Computed values

According to r2SCAN on HSE06 geometries, Be on Si's site in diamond cubic Si [Fd-3m] (charge -1, spin 1/2, about C3v symmetry, nucleus: Si with 4 Si at 2.36 Å, 7.6 Å from the atom with the most spin, mean of 3 alike) (remark: probably depends on the cell's size) has a net spin on the atom (in its Voronoi cell) of 0.009 electrons.